bare W(110), MoOF4 adsorbed on a full inhibitor layer of acetic acid (bound by AcOH → C2H3O2* + ½ H2; 7.4 per nm²), 1.48 nm² cell; optB88-vdW//r²SCAN+rVV10 (remark: not checked against measurements; the adsorbed precursor is ionized, so this holds only at about one per cell); adsorption energy of the intact molecule, negative when bound -1.42 eV
amorphous HfO2 surface bearing 6.7 OH groups per nm², HfCl4 adsorbed on a full inhibitor layer of 2,2,6,6-tetramethyl-3,5-heptanedione (enol) (bound by Hthd + OH* → C11H19O2* + H2O; 1.7 per nm²), 1.19 nm² surface unit cell; HSE06-D3(BJ)//r²SCAN+rVV10 (remark: not checked against measurements; one patch of a glass that a learned potential made); adsorption energy of the intact molecule, negative when bound -0.60 eV
SiOCH, modeled as methylated amorphous SiO2 with 2.8 Si-CH3 and 1.4 OH per nm², (1-ethyl-1,4-cyclohexadiene)(ethylbenzene)ruthenium adsorbed, 1.45 nm² surface unit cell; ωB97M-V//r²SCAN+rVV10 (remark: not checked against measurements; one patch of a glass that a learned potential made; the slab may have a lower form); adsorption energy of the intact molecule, negative when bound -1.03 eV
amorphous Al2O3 surface bearing 7.2 OH groups per nm², tetrakis(dimethylamido)zirconium adsorbed, 1.11 nm² surface unit cell; HSE06-D3(BJ)//r²SCAN+rVV10 (remark: not checked against measurements; crowded by its periodic images; includes a surface proton's move; one patch of a glass that a learned potential made; the slab has a lower form); adsorption energy of the intact molecule, negative when bound -2.18 eV
amorphous Si3N4 with 4.3 NH2 and 4.3 NH per nm², trimethoxy(propyl)silane adsorbed, 1.16 nm² cell; HSE06-D3(BJ)//r²SCAN+rVV10 (remark: not checked against measurements; one patch of a glass that a learned potential made; the slab has a lower form); adsorption energy of the intact molecule, negative when bound -0.98 eV
amorphous Ta2O5 surface bearing 4.7 OH groups per nm², tricarbonyl(trimethylenemethane)ruthenium adsorbed on a full inhibitor layer of acetylacetone (enol) (bound by Hacac + OH* → C5H7O2* + H2O; 3.1 per nm²), less one molecule per cell,, 1.27 nm² surface unit cell; rev-vdW-DF2//r²SCAN+rVV10 (remark: not checked against measurements; one patch of a glass that a learned potential made; the slab has a lower form); adsorption energy of the intact molecule, negative when bound -0.78 eV
bare (110) face of molybdenum, tricarbonyl(cycloheptatriene)molybdenum adsorbed on a full inhibitor layer of pyridine (bound by pyridine → C5H4N* + ½ H2; 4.6 per nm²), less one molecule per cell,, 1.54 nm² surface unit cell; r²SCAN+rVV10 (remark: not checked against measurements); adsorption energy of the intact molecule, negative when bound -0.84 eV
clean (100)-oriented TiN surface, MoOF4 adsorbed on a full inhibitor layer of acetylacetone (enol) (bound by Hacac → C5H7O2* + ½ H2; 3.4 per nm²), less one molecule per cell,, 1.78 nm² surface unit cell; r²SCAN+rVV10 (remark: not checked against measurements; its electronic state is in doubt); adsorption energy of the intact molecule, negative when bound -3.64 eV
bare Ru(0001), HfCl4 adsorbed on a full inhibitor layer of pivalic acid (bound by tBuCOOH → C5H9O2* + ½ H2; 3.8 per nm²), less one molecule per cell,, 1.57 nm² cell; optB88-vdW//r²SCAN+rVV10 (remark: not checked against measurements; it binds more strongly between the inhibitors); adsorption energy of the intact molecule, negative when bound -0.68 eV
amorphous TiO2 surface bearing 4.1 OH groups per nm², HfCl4 adsorbed, 1.46 nm² surface unit cell; ωB97M-V//r²SCAN+rVV10 (remark: not checked against measurements; one patch of a glass that a learned potential made); adsorption energy of the intact molecule, negative when bound -2.22 eV
bare (111) face of copper, methoxo(methyl)bis(methylcyclopentadienyl)hafnium adsorbed on a full inhibitor layer of butylphosphonic acid (bound by BuPO3H2 → PC4H10O3* + ½ H2; 5.4 per nm²), less one molecule per cell,, 1.48 nm² surface unit cell; rev-vdW-DF2//r²SCAN+rVV10 (remark: not checked against measurements; the reference layer relaxed to a lower form); adsorption energy of the intact molecule, negative when bound -0.53 eV